ωB97M-V/SMD//B3LYP-D4 with no outer waters gives the [Ca(C2H5O7P2)(H2O)6]⁻ anion in water (distorted capped trigonal prismatic, singlet, ligand bound by 1 phosphoryl O, protonated at alcohol O and phosphoryl O; ligand, in any protonation state: 1-hydroxyethane-1,1-diphosphonate) a net atomic charge of calcium from intrinsic atomic orbitals of 1.75 e, an IAO-based charge of coordinated 1-hydroxyethane-1,1-diphosphonate of -2.63 e, an average net charge per water ligand from IAO population analysis of -0.02 e and a q_IAO(most positive H) of 0.426 e.